Calculated properties

## melt-quenched amorphous InGaZnO4 (quench rate 270 K/ps), O atom (bonded to 2 In, 1 Ga and 1 Zn; 3.88 Å from the defect) at an O vacancy holding one H (charge +1; as H on metal; the missing O was bonded to 2 In and 1 Zn; nearest metals Zn at 1.9 Å, In at 2.1 Å, In at 2.3 Å, Ga at 3.2 Å and Ga at 3.3 Å)
LAK on r²SCAN geometries results
remark: such values missed their lab check; a learned potential made the glass
nuclear quadrupole coupling constant C_Q of ¹⁷O: 1.82 MHz

## amorphous indium gallium zinc oxide with an atomic ratio of In:Ga:Zn = 3:1:2, O atom (bonded to 3 In and 1 Ga; 3.83 Å from the defect) at interstitial H (charge +1; as a hydroxyl; nearest metals Zn at 2.3 Å, Ga at 2.4 Å, Zn at 2.7 Å, In at 2.8 Å and Ga at 2.9 Å)
HSE06 on r²SCAN geometries results
remark: such values missed their lab check; a learned potential made the glass; the sign means little, as η is near 1
nuclear quadrupole coupling constant C_Q of ¹⁷O: -3.60 MHz

## amorphous In-Ga-Zn oxide (In:Ga:Zn = 1:3:2), O atom (bonded to 1 In, 2 Ga and 1 Zn; 3.59 Å from the defect) at an O vacancy (charge 0; the missing O was bonded to 1 In, 1 Ga and 1 Zn; nearest metals Zn at 1.7 Å, In at 2.0 Å, Ga at 2.6 Å, Zn at 3.2 Å and Ga at 3.6 Å)
LAK on r²SCAN geometries results
remark: such values missed their lab check; a learned potential made the glass
nuclear quadrupole coupling constant C_Q of ¹⁷O: 2.38 MHz

## amorphous InGaO_x (In/Ga = 2/1), O atom (bonded to 2 In and 1 Ga; to 3 In and 1 Ga without the defect; 2.78 Å from the defect) at an O vacancy holding one H (charge -1; as H on metal; the missing O was bonded to 3 In and 1 Ga; nearest metals In at 1.7 Å, Ga at 2.2 Å, In at 2.2 Å, Ga at 2.5 Å and Ga at 3.5 Å)
HSE06 on r²SCAN geometries results
remark: such values missed their lab check; a learned potential made the glass; metals trap two of the electrons, and in HSE06 such forms are almost never as stable as charge +1
nuclear quadrupole coupling constant C_Q of ¹⁷O: 4.72 MHz

## amorphous In-Ga-Zn oxide (In:Ga:Zn = 5:1:6), O atom (bonded to 3 In and 1 Ga; to 2 In, 1 Ga and 1 Zn without the defect; 2.73 Å from the defect) at interstitial H (charge -1; as H on metal; nearest metals Zn at 1.7 Å, Zn at 1.8 Å, In at 2.6 Å, In at 2.9 Å and Ga at 3.0 Å)
LAK on r²SCAN geometries results
remark: such values missed their lab check; a learned potential made the glass; usually not the lowest form at this charge; the sign means little, as η is near 1
nuclear quadrupole coupling constant C_Q of ¹⁷O: 1.62 MHz